crystal & space group & theory & result \\
\hline
Rh$_{6}$CoMn & P4/mmm, no. 123 & DFT (r2SCAN) & heat of formation -0.1 eV per atom \\
MnPd6Cu5 & Cmmm & DFT (r2SCAN) & manganese 3d occupation number per atom 5.4; barycentre of the filled part of the Mn 3d band referenced to the Fermi energy -2.92 eV; palladium 4d occupation number per atom 9.5; barycentre of the filled part of the Pd 4d band referenced to the Fermi energy -2.65 eV; copper 3d occupation number per atom 9.8; barycentre of the filled part of the Cu 3d band referenced to the Fermi energy -2.04 eV \\
TlMgSb & Pnma, no. 62 & r2SCAN+rVV10 & elastic constant C$_{44}$ 31.1 GPa; elastic constant C$_{55}$ 17.5 GPa; elastic constant C$_{66}$ 22.9 GPa \\
Pt$_{2}$CaLiSi$_{2}$ & P-3m1, no. 164 & DFT (r2SCAN) & average QTAIM atomic volume of Li 3.0 Å^3; average QTAIM atomic volume of Ca 13.8 Å^3; average QTAIM atomic volume of Pt 28.3 Å^3; average QTAIM atomic volume of Si 15.0 Å^3 \\
TiWMn2 & P4/mmm & DFT (r2SCAN) & volume-normalized absorption cross section of a small nanosphere in water (400–700 nm) 6.6 μm²/μm³; volume-normalized absorption cross section of a small nanosphere in water (700–1350 nm) 1.9 μm²/μm³ \\
Sn$_{2}$Ni$_{4}$LaCa & P-6m2, no. 187 & DFT (r2SCAN) & average QTAIM atomic volume of Ca 14.7 Å^3; average QTAIM atomic volume of La 23.2 Å^3; average QTAIM atomic volume of Ni 17.6 Å^3; average QTAIM atomic volume of Sn 25.4 Å^3 \\
CrCo2Ni & P4/mmm & DFT (r2SCAN) & absolute value of the nuclear quadrupole coupling constant of cobalt 14.3 MHz; Co NQR frequency ν$_{NQR}$ (highest line) 3.04 MHz; principal EFG component V$_{zz}$ at the Ni site -2.45 ×10²¹ V/m²; EFG asymmetry (Ni) 0.00; absolute value of the nuclear quadrupole coupling constant of nickel 9.61 MHz; Ni NQR frequency ν$_{NQR}$ (highest line) 4.81 MHz \\
Eu$_{7}$Cl$_{2}$F$_{12}$ & P-6, no. 174 & DFT (r2SCAN) & spin splitting between the valence band edges 5.96 eV; energy separation between the spin-up and spin-down conduction band minima 0.49 eV \\
C$_{8}$H$_{9}$F$_{8}$N$_{4}$NiSb & P4/nmm, no. 129 & r2SCAN+rVV10 & K/G 4.22; longitudinal sound velocity 4.60 km s⁻¹; sound velocity v$_{T}$ (shear mode) 1.95 km s⁻¹; average acoustic velocity 2.21 km s⁻¹; T$_{D}$ 307 K; amorphous limit of the lattice thermal conductivity 1.0 W m-1 K-1 \\
Sr4In3Ge & Pmm2 & DFT (r2SCAN) & indium 5s occupation number per atom 1.4; barycentre of the filled part of the In 5s band referenced to the Fermi energy -5.18 eV; indium 5p occupation number per atom 2.8; barycentre of the filled part of the In 5p band referenced to the Fermi energy -1.41 eV; germanium 4s occupation number per atom 1.6; barycentre of the filled part of the Ge 4s band referenced to the Fermi energy -7.79 eV \\
C11H9BrCl2O2 & P-1 & r2SCAN+rVV10 & Bader partial charge averaged over C sites 0.20 e; Bader partial charge averaged over H sites 0.10 e; Bader partial charge averaged over O sites -1.19 e; Bader partial charge averaged over Br sites -0.17 e; Bader partial charge averaged over Cl sites -0.23 e \\
RhZrHf & Cmcm, no. 63 & DFT (r2SCAN) & calculated E$_{g}$ (with SOC) 0.00 eV \\
La2MgZn4Al3 & P-4m2 & DFT (r2SCAN) & absolute value of the nuclear quadrupole coupling constant of magnesium 3.49 MHz; Mg NQR frequency ν$_{NQR}$ (highest line) 1.05 MHz \\
SbSI & Pnma & r2SCAN+rVV10 shifted to the HSE06 gap & calculated excess of the optical onset over the energy gap 0.22 eV; direct-transition absorption onset at α = 10 × 10⁴ cm⁻¹ 2.54 eV; direct optical absorption coefficient α at λ = 589 nm 0.00 per μm; η$_{max}$ of an ideal 0.5 μm thick solar cell (direct transitions only) 14.4 % \\
In$_{3}$CsO$_{5}$ & Pnma, no. 62 & DFT (r2SCAN) & calculated lowest direct bandgap 2.26 eV \\
NiFeMo & C2/m, no. 12 & DFT (r2SCAN) & heat of formation 0.1 eV per atom \\